Calculated properties

gas-phase SiH$_4$ activation by CoCl$_2$ through oxidative addition to yield CoH(SiH$_3$)Cl$_2$ by PW6B95-D3(BJ)//ωB97X-D3(BJ) (remark: the same calculation in ωB97M-V missed its lab check on activation energies; a lower saddle may exist; part of the path wasn't followed, so the barrier may be higher) -> transition-state enthalpy at 298 K (relative to the separated reactants, sextet path) 383.1 kJ/mol
gas-phase ligand exchange between WF6 and AlCl3 to form WClF5 and AlCl2F by ωB97M-V//ωB97X-D3(BJ) (remark: not checked against measurements; a lower saddle may exist) -> enthalpy of the singlet transition state for step 2 of 2 relative to the separated reactants at 298 K 34.5 kJ mol⁻¹